Calculated properties

Crystal	Symmetry	Theory	ΔE_f [eV atom⁻¹]
Ti₃PtC	R3̄c	r²SCAN	-0.94
Li₂PdGe	F4̄3m	r2SCAN+rVV10	-0.54